Task: estimate the r2SCAN+rVV10 result for Pb substituting for In in Zr5In2Sn [I4/mcm] (1 in 8).
Answer: substitution energy E_sub -0.15 eV

Q: What does PET-OMat-S (machine-learned potential) give for Si replacing In (Si_In) (site 4 of 5) in In5GaTe4Se2 [P3m1, trigonal] (1/15 substitution)?
A: The substitution energy E_sub is 1.17 eV.